Simulation summary

(01-12)-oriented CdCN2 surface (R-3m) | r2SCAN+rVV10 | semilocal EA 2.50 eV | ionization potential (semilocal DFT) 5.25 eV
(001)-oriented Li2NH3Te surface (P2_1/c) | r2SCAN+rVV10 | semilocal EA -0.45 eV | ionization potential (semilocal DFT) 2.55 eV
Rb2UO2Cl4·2H2O (P-1), (010) surface | r2SCAN+rVV10 | semilocal EA 4.75 eV | ionization potential (semilocal DFT) 7.33 eV
(0001)-oriented MoW3S8 surface (P-6m2) | r2SCAN+rVV10 | semilocal EA 4.37 eV | ionization potential (semilocal DFT) 5.31 eV